DFT results

formula  space group  case  theory  remark  result
wurtzite ZnO  -  F-H pair (F_O–H_i), M_tot = 1 μ_B at q = +1, M_tot = 0 μ_B at q = 0  r2SCAN  one charge is never the lowest (negative U); the pair isn't bound at some charges; one vibration describes it poorly; from an extrapolated curve; such values missed their lab check  mean number of phonons emitted (Huang–Rhys factor) on relaxing in charge state +1 from the charge 0 geometry 26
wurtzite AlN  P6_3mc, No. 186  Al-on-N antisite defect (AlN), M_tot = 0 μ_B at q = +4, M_tot = 1 μ_B at q = +3  r2SCAN  the same atoms are lower as another defect; one charge is never the lowest (negative U); an unsure charge correction; one vibration describes it poorly; such values missed their lab check  mean number of phonons emitted (Huang–Rhys factor) on relaxing in charge state +4 from the charge +3 geometry 41; ħω_eff, charge state q = +4, along the +4/+3 configuration coordinate 31 meV; mean number of phonons emitted (Huang–Rhys factor) on relaxing in charge state +3 from the charge +4 geometry 42; ħω_eff, charge state q = +3, along the +4/+3 configuration coordinate 23 meV; free-to-bound emission linewidth at 0 K (electron capture in charge state +4) 0.42 eV
beta-Ga2O3  C2/m  S on O's site next to a vacancy of Ga, on the Ga site with 4 O neighbours at a mean 1.84 Å and the O site with 3 Ga neighbours at a mean 1.91 Å, net spin 0 μB at charge -1 and 1 μB at charge -2, in a metastable form at charge -1  HSE06  the same atoms are lower as another defect; a lower electronic state was found; one charge is never the lowest (negative U); one vibration describes it poorly; such values missed their lab check  mean number of phonons emitted (Huang–Rhys factor) on relaxing in charge state -1 from the charge -2 geometry 33; ħω_eff, charge state q = -1, along the -1/-2 configuration coordinate 65 meV; ħω_eff, charge state q = -2, along the -1/-2 configuration coordinate 38 meV
InGaZnO4  P2/m  Al on Ga's site next to interstitial O, with its cations ordered, net spin 1 μB at charge -1 and 0 μB at charge -2, in a metastable form at charge -2  HSE06  one charge is never the lowest (negative U); the pair isn't bound at some charges; one vibration describes it poorly; such values missed their lab check  mean number of phonons emitted (Huang–Rhys factor) on relaxing in charge state -1 from the charge -2 geometry 53; ħω_eff, charge state q = -1, along the -1/-2 configuration coordinate 22 meV; mean number of phonons emitted (Huang–Rhys factor) on relaxing in charge state -2 from the charge -1 geometry 55; ħω_eff, charge state q = -2, along the -1/-2 configuration coordinate 32 meV; 0 K emission peak width (FWHM) for capture of a VBM hole by the -2 charge state 0.37 eV
zincblende CdTe  F-43m, No. 216  F dopant on a Te site (FTe), M_tot = 1 μ_B at q = 0, M_tot = 0 μ_B at q = -1  HISS  one charge is never the lowest (negative U); it has rearranged away from the named sites; one vibration describes it poorly; such values missed their lab check  mean number of phonons emitted (Huang–Rhys factor) on relaxing in charge state 0 from the charge -1 geometry 120; ħω_eff, charge state q = 0, along the 0/-1 configuration coordinate 5 meV; mean number of phonons emitted (Huang–Rhys factor) on relaxing in charge state -1 from the charge 0 geometry 60; ħω_eff, charge state q = -1, along the 0/-1 configuration coordinate 16 meV; 0 K emission peak width (FWHM) for capture of a VBM hole by the -1 charge state 0.16 eV
m-HfO2  -  C-Si pair (CO–SiHf), at the O site with 4 Hf neighbors (average distance 2.20 Å), spin moment 0 μB in the 0 charge state and 1 μB in the -1 charge state  DD-r2SCAN  it has rearranged away from the named sites; one charge is never the lowest (negative U); a lower electronic state was found; one vibration describes it poorly; such values missed their lab check  mean number of phonons emitted (Huang–Rhys factor) on relaxing in charge state 0 from the charge -1 geometry 41; ħω_eff, charge state q = 0, along the 0/-1 configuration coordinate 47 meV; mean number of phonons emitted (Huang–Rhys factor) on relaxing in charge state -1 from the charge 0 geometry 75; ħω_eff, charge state q = -1, along the 0/-1 configuration coordinate 36 meV
sapphire (Al2O3)  -  Pt interstitial (Pt_i), M_tot = 1 μ_B at q = +1, M_tot = 0 μ_B at q = 0  HSE06  one vibration describes it poorly; such values missed their lab check  mean number of phonons emitted (Huang–Rhys factor) on relaxing in charge state +1 from the charge 0 geometry 68; ħω_eff, charge state q = +1, along the +1/0 configuration coordinate 24 meV; mean number of phonons emitted (Huang–Rhys factor) on relaxing in charge state 0 from the charge +1 geometry 70; ħω_eff, charge state q = 0, along the +1/0 configuration coordinate 24 meV; free-to-bound emission linewidth at 0 K (electron capture in charge state +1) 0.50 eV; 0 K emission peak width (FWHM) for capture of a VBM hole by the 0 charge state 0.51 eV
wurtzite GaN  P6_3mc, No. 186  Sn-H pair (Sn_Ga–H_i), total magnetization (μB): 0 for q = +2, 1 for q = +1, metastable minimum for q = +2  r2SCAN  one charge is never the lowest (negative U); the pair isn't bound at some charges; one vibration describes it poorly; from an extrapolated curve; such values missed their lab check  mean number of phonons emitted (Huang–Rhys factor) on relaxing in charge state +1 from the charge +2 geometry 31
ZrSiO4  I41/amd  N on O's site, net spin 1 μB at charge +4 and 2 μB at charge +3  HISS  it has rearranged away from the named sites; the same atoms are lower as another defect; one charge is never the lowest (negative U); one vibration describes it poorly; such values missed their lab check  mean number of phonons emitted (Huang–Rhys factor) on relaxing in charge state +4 from the charge +3 geometry 67; ħω_eff, charge state q = +4, along the +4/+3 configuration coordinate 67 meV; mean number of phonons emitted (Huang–Rhys factor) on relaxing in charge state +3 from the charge +4 geometry 6.5; ħω_eff, charge state q = +3, along the +4/+3 configuration coordinate 58 meV; free-to-bound emission linewidth at 0 K (electron capture in charge state +4) 0.42 eV
zincblende AlAs  F-43m, No. 216  H interstitial (H_i), M_tot = 0 μ_B at q = +1, M_tot = 1 μ_B at q = 0  DD-r2SCAN  one charge is never the lowest (negative U); one vibration describes it poorly; such values missed their lab check  mean number of phonons emitted (Huang–Rhys factor) on relaxing in charge state +1 from the charge 0 geometry 59; ħω_eff, charge state q = +1, along the +1/0 configuration coordinate 30 meV; mean number of phonons emitted (Huang–Rhys factor) on relaxing in charge state 0 from the charge +1 geometry 15; ħω_eff, charge state q = 0, along the +1/0 configuration coordinate 32 meV